DFT results

B23C18N23 (Cm, No. 8) was studied in r²SCAN, where its mean atomic volume equals 9.3 Å³/atom.
A S substitutional on Br in ordered Hg0.5Zn0.5Br2 (I-4, No. 82) was studied in r²SCAN+rVV10, against HSE06's band edges, where its E_C − E_D equals 2.11 eV, its acceptor energy level E_A measured from the top of the valence band equals 1.59 eV, its distance of the deepest charge transition level from the closer band edge equals 1.59 eV, its defect PL peak position equals 1.05 eV and its classical capture barrier equals 0.51 eV.
Within HSE06, Rb4SrO2(O2) (Cccm, No. 66) is found to have a calculated minimum vertical gap between the valence and conduction bands of 3.11 eV, a calculated electronic band gap E_g with SOC included of 3.11 eV, a density ρ of 3.83 g/cm^3 and an energy relative to competing phases of 46 meV/atom.
Within r²SCAN, SrO (P63/mmc) is found to have a conduction-band effective mass of 0.42 m0. Measurements on SrO (Fm-3m) find an electron mass of 0.77 m_e (polaron, Hall mobility).
Within RPBE, In5Se (20-1) (C2/m, No. 12) (remark: on the In side of (20−1), nearest to In) is found to have a dissociative chemisorption energy of CO2 with fragments on neighbouring sites at the RPBE level of 1.07 eV.
Within r²SCAN, Ti3Os4Si (Im-3m, No. 229) is found to have an area-weighted mean surface energy from the Wulff construction of 3.07 J/m2, a flatness of the Wulff construction of 1, a Wulff shape elongation of 1, a sphericity of the equilibrium crystal shape of 0.96 and a nanoparticle formation energy (size 5 nm) of -0.407 eV/atom.
Cs24Sn7As2Te23 (P1, No. 1) was studied in HSEsol, where its heat of formation equals -0.93 eV/atom.
KSc4O2N3 (R-3m, No. 166) was studied in r²SCAN+rVV10, where its net magnetization equals 0.00 μB per atom.
Na4CaSc(PO4)3 (R3c, No. 161) was studied in r²SCAN, where its mean atomic volume equals 12.7 Å³/atom.
Within r²SCAN, Ba2(O2)2·H2O (Fmm2, No. 42) is found to have a mean atomic volume of 14.7 Å³/atom.
Within r²SCAN+U, rutile MnO2 (110) (on: cation) is found to have an E_ads(H2O) on a metal or metalloid ion of -1.55 eV, an E_ads(NH3) on a metal or metalloid ion of -1.82 eV and an adsorption energy difference (H2O minus NH3) at a metal or metalloid cation site of 0.27 eV.
Within r²SCAN, NdAlO3 (100) (I4/mcm, No. 140) (remark: 4f levels left out) is found to have an IP of 6.64 eV.
Within HSE06, as a correction to r²SCAN+rVV10, CdCl2·H2O (001) (C2/m, No. 12) (remark: about 1.2 eV less on a face of like energy) is found to have an ionisation energy calculated with HSE06 of 8.85 eV and an electron affinity χ of the lowest-energy surface calculated with HSE06 of 7.32 eV.
Within r²SCAN+U, MnHfO3 (R3c) is found to have a density ρ of 7.76 g/cm^3 and an energy relative to competing phases of 15 meV/atom.
Within r²SCAN, Y2Te3 (R-3m, No. 166) is found to have an optical dielectric constant calculated with r2SCAN of 7.98.
Within r²SCAN, Y7Cu16Sc8GaTe32 (Cm, No. 8) is found to have a heat of formation of -0.92 eV/atom.